DFT results

We ran TASK on nitrogen substituting for oxygen near the interface of amorphous HfO2 on amorphous InGa3Zn2O8 (site with 2 Ga and 1 Hf neighbors in amorphous InGa3Zn2O8, 1.5 Å away from interface 1) (remark: one site in one model; the glass itself may hold the carrier; a nearby site is lower; a lower state of another sort isn't counted; includes a wider rearrangement of the stack; not converged with the cell's size; an unsure charge correction; the same calculation in HSE06 missed its lab check) and found that its (+3/+1) charge transition level above the a-InGa3Zn2O8 VBM is 1.74 eV.